First-principles data

rhombohedral InAl₄P₄As in R3m, #160, neutral V_In center, 40 atoms/cell
functional: DFT (PBEsol)
remark: doubtful: the moment doesn't fit the electron count, so bands are partly filled on this k-mesh
calculated largest spacing between adjacent energy levels near the Fermi level: 0.740 eV
calculated E_LUMO − E_HOMO: 0.000 eV